Computed values

transition-state theory on rev-vdW-DF2//r²SCAN+rVV10 run on bare amorphous HfO2, tetrakis(dimethylamido)hafnium adsorbed on a full inhibitor layer of (dimethylamino)trimethylsilane (bound by SiMe3(NMe2) → SiC3H9* + C2H6N*; 0.8 per nm²), 1.19 nm² cell (remark: not checked against measurements; one patch of a glass that a learned potential made; with estimated vibrations) finished: Arrhenius activation energy of molecular desorption (250 °C) = 1.34 eV, log10 of the rate constant of molecular desorption in s⁻¹ (150 °C) = 9.7, log10 of the rate constant of molecular desorption in s⁻¹ (250 °C) = 12.8